Calculated properties

Au2O3 in Fdd2 | r2SCAN | energy spacing of the two uppermost valence bands: 0.10 eV
Ca2SrAsN in #123 | r2SCAN | energy spacing of the two uppermost valence bands: 0.12 eV
In2BeCl4 in #121 | r²SCAN+rVV10 | energy spacing of the two uppermost valence bands: 1.35 eV
TlHg2PaCl6 in Fm-3m | r²SCAN+rVV10 | energy spacing of the two uppermost valence bands: 0.00 eV
gallium selenate in #148 | r2SCAN | energy spacing of the two uppermost valence bands: 0.00 eV
C4H5CdClN2O3 in #14 | r²SCAN+rVV10 | energy spacing of the two uppermost valence bands: 0.00 eV
BiCa2Ba2AsO in #107 | r²SCAN+rVV10 | energy spacing of the two uppermost valence bands: 0.00 eV
C16H10F4I2N6O2 in #2 | r²SCAN+rVV10 | energy spacing of the two uppermost valence bands: 0.18 eV
MnH3C7O3 in #2 | r²SCAN+rVV10 | energy spacing of the two uppermost valence bands: 0.20 eV
rubidium disilicate in #15 | r2SCAN | energy spacing of the two uppermost valence bands: 0.00 eV
Rb2LiTlTe2 in Ibam | r²SCAN+rVV10 | energy spacing of the two uppermost valence bands: 0.00 eV
PtRb2I2Br4 in #139 | r²SCAN+rVV10 | energy spacing of the two uppermost valence bands: 0.00 eV
In2CaF6 in #15 | r2SCAN | energy spacing of the two uppermost valence bands: 0.48 eV
strontium pyrotantalate in #227 | r2SCAN | energy spacing of the two uppermost valence bands: 0.00 eV
Nb3SeI3Cl4 in #156 | r²SCAN+rVV10 | energy spacing of the two uppermost valence bands: 0.00 eV
Y2GeMoO8 in #82 | r2SCAN | energy spacing of the two uppermost valence bands: 0.00 eV